HSE06 gives ReNaN₂ (R3m, No. 160) a computed band gap of 0.79 eV.

r2SCAN+rVV10 predicts that Na3YCl6 (R3) has a computed band gap of 5.82 eV.